With PBE0, we obtain for Ba substituting for Rb in RbO3I [R3m] (14.3% Ba doping) (remark: doubtful) a total spin magnetic moment of the cell of 0.500 μ_B and a maximum site-projected spin moment of 0.063 μ_B.